Formula; Case; Functional; Remark; C_Q(¹⁷O) [MHz]; Quadrupolar asymmetry parameter ηQ
amorphous InGaZnO₄ cooled from the melt at 270 K/ps; "O atom (bonded to 1 In and 2 Ga; to 2 In and 2 Ga without the defect; 3.28 Å from the defect) at interstitial H (charge -1; as a hydroxyl; nearest metals Zn at 2.4 Å, Ga at 2.4 Å, Ga at 2.5 Å, In at 2.7 Å and Zn at 2.7 Å)"; r2SCAN meta-GGA; "such values missed their lab check; a learned potential made the glass; the structure isn't a minimum in HSE06; it may ionize in a larger cell; metals trap two of the electrons, and in HSE06 such forms are almost never as stable as charge +1"; 3.47; 0.28